Calculated properties

When the formation of [Ga(C3H4N2)(OH)(H2O)4]²⁺ from [Ga(H2O)6]³⁺ and C3H3N2⁻ in aqueous solution with release of H2O (ligand, in any protonation state: pyrazole) is calculated with ωB97M-V/C-PCM//B3LYP-D4 with no outer waters (remark: the same calculation in ωB97M-V/SMD missed its lab check), the log stability constant (log₁₀ K) at 25 °C is 35.4. When P42/nmc ZrO2 containing 3.12 cation% Ga, 3.12 cation% Sc and compensating vacancies on 1.56% of O sites (fully relaxed Zr30GaScO63 supercell, one special quasi-random structure) is calculated with r2SCAN+rVV10 (remark: this method missed its lab check), the one third of the trace of the static dielectric tensor at fixed strain is 42.5, the ε_min^S (static, smallest principal value) is 19.7, the middle eigenvalue of the static dielectric tensor at fixed strain is 50.7 and the largest principal static dielectric constant at fixed strain is 57.1.